Simulation summary

When Ir in place of one Si atom in the top plane of the Mo/Si-terminated tetragonal MoSi2(110) surface is calculated with rev-vdW-DF2, the height of Ir above the clean surface's top atoms is 0.21 Å, the displacement of Ir from the lattice site is 0.22 Å, the distance from Ir to the nearest Mo is 2.60 Å, the distance from Ir to the nearest Si is 2.60 Å, the Bader charge of Ir is -0.78 e and the largest displacement of a host atom is 0.06 Å.